Calculated properties

Li₃SbNi₂O₆ (C2/c) / SCAN (remark: doubtful: it includes the strain energy of another functional's geometry) / energy relative to the C2/m order with 67% unlike pairs: 103.2 meV/atom
Zr₂TiSnS₈ (C2/m), 33% unlike-species pairs, C2/m ordering / GGA-PBEsol (remark: doubtful: it includes the strain energy of another functional's geometry) / energy relative to the C2/m order with 67% unlike pairs: -21.25 meV/atom
Na₂AgAl₃O₆ (C2/m), 56% unlike-species pairs, C2/m ordering / GGA-PBEsol / energy relative to the C2/m order with 67% unlike pairs: -3.754 meV/atom